Computed values

Within the RPA on a second structure type (on r2SCAN's orbitals), CaCl2 (Fm-3m, no. 225) (type: rutile) is found to have a RPA total energy of the rutile-type polymorph relative to this structure of -30 meV/atom and an absolute value of the energy difference ΔE with respect to the rutile-type polymorph in the random-phase approximation of 30 meV/atom.
GeN2SSi (Pca2_1, no. 29) was studied in r2SCAN+rVV10, where its atomic volume equals 15.1 Å³ per atom.
Nb3Ru5B2 (P4/mbm) was studied in DFT-r2SCAN, where its K_0 equals 288 GPa.
Within DFT-r2SCAN, CoGeLiMn (F-43m, no. 216) is found to have a shear elastic modulus of 78 GPa and a Young's modulus (Y) of 189 GPa.
Au7CSn2 (P-1, no. 2) was studied in DFT-r2SCAN, where its ρ equals 14.06 g/cm^3, its energy relative to the most stable decomposition products equals 35 meV/atom, its cohesive energy equals 3.83 eV atom⁻¹ and its density of states at the Fermi level equals 0.28 per eV per atom.
F2Sn (C2/c, no. 15) (spin-restricted) was studied in r2SCAN+rVV10, where its ρ equals 5.19 g/cm^3 and its cohesive energy equals 4.19 eV atom⁻¹. In experiments on F2Sn (monoclinic, C2/c), the density is 4.87 g/cm³ (single crystal).
Co2PdZn2 (I4/mmm) was studied in DFT-r2SCAN, where its density of states at the Fermi level equals 0.486 per eV per atom.
HgS2Zn (010) (Pna2_1, no. 33) was studied in r2SCAN+rVV10, where its surface energy γ equals 0.47 J/m².
Ba3O9Re2 (R-3m, no. 166) was studied in DFT-HSE06, where its atomic volume equals 14.1 Å³ per atom.
Within r2SCAN+U, VOF (P41212) is found to have an atomic volume of 11.0 Å³ per atom.
Within DFT-r2SCAN, TiMo2Fe2Ru4Zn2Sb (I4/mmm) is found to have an E_form of -0.14 eV atom⁻¹.
GeLa2MgO6 (110) (P-1, no. 2) was studied in DFT-r2SCAN, where its surface energy γ equals 1.36 J/m².
CrPt3Si2 (P-62m, no. 189) was studied in DFT-r2SCAN, where its shear elastic modulus equals 70 GPa and its Young's modulus (Y) equals 187 GPa.
Within DFT-r2SCAN, CrO4Ti (I4_1md, no. 109) is found to have a ρ of 4.58 g/cm^3, a cohesive energy of 5.96 eV atom⁻¹ and a density of states at the Fermi level of 0.121 per eV per atom.
Within PBEsol+DMFT at 600 K with a fixed double counting, paramagnetic, Sc12Ti3Fe5Ni3Be (R3m) (double counting: fixed, bands: pbesol, kelvin: 600) is found to have a DMFT gap in the paramagnetic phase of 0.0 eV, an effective mass enhancement from dynamical mean-field theory of 1.43, a γ_DMFT per f.u. of 79.7 mJ/(mol K²), a largest persistent on-site moment along one axis in the paramagnetic DMFT solution of 1.11 μ_B and a largest equal-time local moment ⟨m_z²⟩^(1/2) from dynamical mean-field theory (DMFT) of 2.10 μ_B.
Within r2SCAN+rVV10, GeSSe (I4_1/acd, no. 142) is found to have an E_form of -0.34 eV atom⁻¹.